r2SCAN meta-GGA gives Pt9In2Bi (P4/mmm, no. 123) an ε″ (interband, 0.5 eV) of 21, an ε″ (interband, 0.75 eV) of 28, an ε″ (interband, 1 eV) of 33, an ε″ (interband, 1.25 eV) of 47, an ε″ (interband, 1.5 eV) of 46 and an ε″ (interband, 2 eV) of 40.
r2SCAN meta-GGA predicts that Fe13Co2 (C2/m, no. 12) has a ρ of 8.07 g/cm^3.
r2SCAN+rVV10 gives borane-ammonia complex (Cmc2_1, no. 36) a N 2p PDOS per atom integrated over occupied states of 4.2, an occupied N 2p band center relative to the valence band maximum of -5.92 eV, a H 1s PDOS per atom integrated over occupied states of 0.7, an occupied H 1s band center relative to the valence band maximum of -3.29 eV, a B 2p PDOS per atom integrated over occupied states of 2.5 and an occupied B 2p band center relative to the valence band maximum of -1.20 eV.
r2SCAN+U predicts that Ba3Pu2O7 (C2/m) has an absolute value of the spin moment μS at the Pu site (SOC included) of 3.37 μ_B.
r2SCAN meta-GGA predicts that Sr2SeF2 (I4/mmm, no. 139) has a Sr–F nearest-neighbor distance of 2.46 Å and a Sr–Se nearest-neighbor distance of 3.35 Å.
r2SCAN+rVV10 predicts that VC10O6N3H8 (C2, no. 5) has an effective hole mass along a direction tilted 5° from the normal to the b–c plane of 2.8 m_e, a mh* (∥ b) of 14 m_e and a hole effective mass at 5 degrees from the crystallographic c direction of 24 m_e.
r2SCAN meta-GGA predicts that cesium bis(fluorosulfonyl)amide (P2_1/c, no. 14) has a N quadrupolar coupling constant CQ (absolute value) of 4.49 MHz and a highest ν_NQR(N) of 4.04 MHz.
r2SCAN meta-GGA gives V7Au (Pm-3) a ħω_p of 3.97 eV, a Fermi-surface rms average of vF of 2.64 ×10⁵ m/s and an interconnect figure of merit ρλ of 8.86 ×10⁻¹⁶ Ω m².